Calculated properties

Formula	Case	Theory	Remark	Harmonic band position averaged over modes with intensities as weights [cm^-1]	Harmonic frequency with H replaced by D [cm^-1]
α-cristobalite SiO2(101) with 4.9 single silanols per nm²	band of the antisymmetric deformation of CH3 bonded to C (2 modes per cell) at the reacting site after the step O-H* + SiMe3(OEt) → O-SiMe2(OEt)* + CH4, 1.6 nm² cell	r2SCAN+rVV10	such values missed their lab check in r2SCAN+rVV10; the product may have lower forms	1477	1061